Calculated properties

According to HSE06 ΔSCF on r2SCAN+rVV10 geometries, a C atom (bonded to 2 H, C and Si) of intact adsorbed Si(nPr)(OMe)3 on hydroxylated anatase TiO2(001) at a terminal OH coverage of 4.7 nm⁻² (adsorbed at a surface density of 0.78 × 10¹⁴ per cm²) (remark: not checked against measurements; the real surface's full reconstruction is left out) has a core-level C 1s binding-energy shift (relative to C bonded to 2 H, C and Si in gaseous Si(nPr)(OMe)3) of -0.27 eV. According to rev-vdW-DF2, the band of the scissor of AsH2 bonded to Si (one mode per cell) at the reacting site after the step AsH3(g) → AsH2* + H* (at the two atoms of one dimer (bare Si and bare Sn)) on clean Si(001)-2×1 (2.4 nm² cell) (remark: the product may have lower forms) has a harm. freq. of 936 cm^-1. At the optB88-vdW//rev-vdW-DF2 level, the reaction ZrCl4* + AlCl3* → AlCl4* + ZrCl3* on Al-terminated D023-ZrAl3(110) (remark: this method puts whole depositions too far uphill) shows a reaction energy with each species adsorbed separately of 0.92 eV. At the rev-vdW-DF2 with HSE06 band edges level, As on O's site in B-Ta2O5 (C2/c) (on the 8f site with 2 Ta neighbours at a mean 1.92 Å, with the pure elements as reservoirs) (remark: an unsure finite-size correction; not checked against measurements) shows a defect formation energy E^f for a mid-gap Fermi level of 3.48 eV and an equilibrium charge state for a mid-gap Fermi level of 5 e. According to HSE06 ΔSCF on r2SCAN+rVV10 geometries, an N atom (in C8H25N4Zr; bonded to H, 2 C and Zr) of reacted Zr(NMe2)4 (turned into C8H25N4Zr (with H from the slab, on O)) on β-Si3N4(0001) surface with 6.0 OH and 6.0 NH groups per nm² (adsorbed at a surface density of 0.67 × 10¹⁴ per cm²) (remark: not checked against measurements; the surface is metastable, as it has a lower form; other products may be lower) has a N 1s binding energy shift with respect to N bound to 2 C and one Zr in gas-phase TDMAZr of 3.08 eV. According to r2SCAN+rVV10, a Cl atom (bonded to Ge, and to Ru of the surface) of intact adsorbed GeCl4 on Ru(0001), with a quarter layer of O in hcp hollows (2×2) (coverage 0.99 per nm²) (remark: at best metastable, as a reacted form is lower) has a Cl-Ge bond distance of 2.20 angstrom, a d(Cl–Ru_surf) of 2.52 angstrom and a height above the topmost non-hydrogen atom of the adsorbate-free surface of 1.3 angstrom. According to PBEsol on HSE06 geometries, Mg on Ga's site next to Mg on Ga's site in β-Ga2O3 (C2/m) (charge 0, spin 1, on the Ga site with 4 O at a mean 1.84 Å and the Ga site with 6 O at a mean 2.00 Å, about C1 symmetry, nucleus: Ga with 4 O at 1.81 to 1.90 Å, 4.82 Å from the atom with the most spin) (remark: the isotropic part lacks core polarization) has a ⁶⁹Ga isotropic hyperfine coupling of -27.7 MHz and an axial hyperfine coupling constant b of ⁶⁹Ga (with A∥ = a + 2b) of 0.58 MHz. At the r2SCAN on r2SCAN+rVV10 geometries level, a Se atom (in HSe; bonded to H, and to 2 Zr of the surface) of reacted H2Se (split into HSe (on Zr) and H (on O)) on clean (-111)-oriented monoclinic ZrO2 surface (adsorbed at a surface density of 0.75 × 10¹⁴ per cm²) (remark: other products may be lower) shows a Bader charge on Se in the ground state of -0.53 e, a final-state Bader charge of Se, including the core-hole charge of -0.17 e and an increase in the adsorbate's Bader electron population with the core hole (an overestimate of the charge transfer) of 0.32. According to r2SCAN meta-GGA, interstitial Ni in amorphous Si4O5N2 (charge 0 e, most stable site in each amorphous cell, cell-averaged) (remark: this method missed its lab check; a learned potential made the glass) has a minimum interatomic distance to Ni of 1.84 angstrom. At the binary-encounter-Bethe (BEB) theory on G0W0 levels//ωB97X-D3(BJ) level, gaseous SeH(NH2) (name: amidohydridoselenium) (remark: not checked against measurements) shows an electron kinetic energy at the ionisation cross-section peak (E_peak) of 64 eV. According to CCSD(T)//ωB97X-D3(BJ), the vapor-phase conversion of SiCl(CH3)3 and OH into SiCl(CH2)(CH3)2 and H2O by an abstraction mechanism (remark: the same calculation in ωB97M-V missed its lab check on activation energies) has a ΔH‡ (298 K, doublet path, vs. separated reactants) of 4.6 kJ/mol. According to HSE06 on r2SCAN geometries, an O atom (bonded to 2 In and 2 Zn; to 3 In and 1 Zn without the defect; 3.81 Å from the defect) at an O vacancy holding one H (charge -1; as H on metal; the missing O was bonded to 1 In, 1 Ga and 2 Zn; nearest metals Ga at 1.8 Å, Zn at 2.1 Å, In at 2.4 Å, Zn at 2.7 Å and Ga at 3.2 Å) in non-crystalline In–Ga–Zn oxide with [In]:[Ga]:[Zn] = 3:2:1 (remark: such values missed their lab check; a learned potential made the glass; it may ionize in a larger cell; metals trap two of the electrons, and in HSE06 such forms are almost never as stable as charge +1) has a ¹⁷O C_Q of 2.77 MHz.